Crystal, Symmetry, Case, Theory, Remark, Result
ZrTiGe, "I4/mmm, no. 139", -, DFT-LDA, -, average DOS within approximately ±0.2 eV of the Fermi level 0.852 states/eV per atom; relative energy E_rel (reference: P6̄2m structure) 6.52 meV per atom
PdNiSn, "P4/nmm, no. 129", -, HSE, without LO-TO splitting, top zone-centre optical mode 242 cm⁻¹
MgAgCl₃, "P3̄1m, no. 162", (112̄0) plane strained biaxially by -1.2%, HSEsol, -, calculated direct band gap 4.545 eV
Cu₂ZnSiS₂Se₂, "Fmm2, no. 42", -, GGA-PBEsol, -, hole effective mass (harmonic mean over directions) 0.339 m_e; Voigt–Reuss–Hill shear modulus 33.41 GPa; E_VRH 88.23 GPa; polycrystalline Poisson's ratio ν (Hill average) 0.321; longitudinal wave speed cL in a polycrystal 5.125 km/s